- ZrRuSi<sub>4</sub>C<sub>6</sub> (space group Pmm2): DFT (PBEsol) D<sub>calc</sub> 4.552 g/cc, mean distance to the closest neighbouring atom 1.913 angstrom, cell length a 3.131 angstrom, lattice constant b 3.183 angstrom, c-axis length 13.79 angstrom, mean Ru-site bond distance (CN = 4) 1.950 angstrom